Simulation summary

r²SCAN+rVV10 shifted to the HSE06 gap gives C8H10BLiO10 (space group P-1) a refractive index n (λ → ∞) of 1.55, an electronic part of the relative permittivity (εel) of 2.39, a refractive index at 589 nm of 1.56, a birefringence Δn at long wavelengths of 0.185, a birefringence (λ = 589 nm) of 0.196 and an Abbe value of 56. DFT-HSE06 predicts that monoclinic UCs2S2F2 (space group #12) has a calculated energy band gap of 3.10 eV. r²SCAN+rVV10 predicts that monoclinic CeRb2Br4Cl2 (space group #12) has an electron effective mass for density of states calculations of 39 mₑ, an electron effective density of states (Nc) at room temperature of 6e+21 per cm³, an energy separation to the next conduction band of 0.16 eV, an effective hole mass of 3.1 mₑ, an effective hole mass for density of states calculations of 5.8 mₑ and an effective density of states at the valence band edge at room temperature of 3.5e+20 per cm³. r²SCAN+U+rVV10 gives triclinic W4PCl11 (space group #1) an elastic stiffness C45 of -10.3 GPa, an elastic stiffness C46 of -0.5 GPa and an elastic stiffness C56 of -1.3 GPa. DFT-r2SCAN gives Ta3NbAu (space group P-1) an optical reflectivity R at 450 nm of 53 %, an optical reflectivity R at 550 nm of 58 %, an optical reflectivity R at 633 nm of 63 % and an optical reflectivity R at 650 nm of 64 %. DFT-r2SCAN predicts that B2 TlMg (space group #221) (remark: metallic, and in good metals electrons carry most of the heat) has a bulk-to-shear modulus ratio of 8.08, a vl of 2.44 km s⁻¹, a sound velocity vT (shear mode) of 0.80 km s⁻¹, a Debye sound velocity vD of 0.91 km s⁻¹, a Debye characteristic temperature of 94 K and a κph,min of 0.27 W m-1 K-1. r²SCAN+rVV10 predicts that Sr2CeI6 (space group C2/m) has a cerium 5d occupation number per atom of 1.6, a cerium 4f occupation number per atom of 1.6, a mean energy of the filled cerium 4f states measured from the Fermi level of -0.10 eV, an iodine 5p occupation number per atom of 5.5 and a mean energy of the filled iodine 5p states measured from the Fermi level of -4.84 eV. DFT-r2SCAN gives Ca2Ag12Ga5 (space group R-3m) a real part of the dielectric function at 633 nm of -19 and an imaginary dielectric function ε2(633 nm) of 14.